With DFT (PBE), we obtain for SiGe (Ama2) (+4.5% shear strain between [001] and [010]) an elastic strain energy of 9.143 meV/atom and a shearing stress (τ) of 2.915 GPa.
With EAM (force field), we obtain for Ni2Al5 (I4/mmm) (-1.2% uniaxial strain along [110]) an elastic strain energy of 0.622 meV/atom and a uniaxial stress σ (positive in tension) of -1.227 GPa.
With DFT (PBE), we obtain for wurtzite BeO (+2% uniaxial strain parallel to [11-20]) an elastic strain energy of 3.045 meV/atom and a uniaxial stress σ (positive in tension) of 7.317 GPa.
Calculations on tetragonal Ni6CoMn (P4/mmm, no. 123) (under uniaxial strain of +2% in the [001] direction, other dimensions fixed) with MACE-MPA-0 (machine-learned potential) yield an elastic strain energy of 3.916 meV/atom and a uniaxial stress σ (positive in tension) of 5.580 GPa.
With DFT (PBE), we obtain for a two-dimensional structure of MoWTe4 (uniaxial Δa/a0 = +6% at fixed transverse dimensions, with a the shortest lattice vector) (remark: doubtful) an elastic strain energy of 28.97 meV/atom.
Calculations on monoclinic Ge3Si3N8 (Pm, no. 6) (under biaxial strain of -1% in the (010) plane) with DFT (PBEsol) (remark: doubtful) yield an elastic strain energy of 3.749 meV/atom.
Calculations on monoclinic LaKSiS4 (P2_1/m, no. 11) (under uniaxial strain of -1.5% in the [100] direction, other dimensions fixed) with DFT (PBEsol) yield an elastic strain energy of 1.020 meV/atom and a uniaxial stress σ (positive in tension) of -0.778 GPa.
With DFT (PBE), we obtain for SnGe7Si4 (Cm) (-1.5% biaxial strain in the (010) plane) an elastic strain energy of 5.350 meV/atom and a mean in-plane normal stress in the tension-positive convention of -2.419 GPa.
With CHGNet 0.3.0 (machine-learned potential), we obtain for orthorhombic WMo3Si8 (Immm, no. 71) (under biaxial strain of +0.5% in the (010) plane) an elastic strain energy of 0.313 meV/atom and a mean in-plane normal stress in the tension-positive convention of 0.697 GPa.
Calculations on WMoN2 (P-3m1) (-1% biaxial strain in the (0001) plane) with PET-OMat-S (machine-learned potential) yield an elastic strain energy of 4.405 meV/atom and a mean in-plane normal stress in the tension-positive convention of -7.121 GPa.
With DFT (PBE), we obtain for rhombohedral HfZnO3 (R3c, no. 161) (under biaxial strain of +1% in the (11-20) plane) an elastic strain energy of 1.822 meV/atom and a mean in-plane normal stress in the tension-positive convention of 2.660 GPa.
With DFT (PBE), we obtain for SiGe3O8 (C2) (-2.4% biaxial strain in the (010) plane) an elastic strain energy of 3.001 meV/atom and a mean in-plane normal stress in the tension-positive convention of -1.132 GPa.